Calculated properties

Task: estimate the r2SCAN+DMFT on the frontier bands at 600 K, paramagnetic result for Ruddlesden–Popper Sr3V2O7 [I4/mmm, no. 139] (bands: r2scan, kelvin: 600).
Answer: long-time local moment mz (frontier-band DMFT, PM phase) 1 Bohr magnetons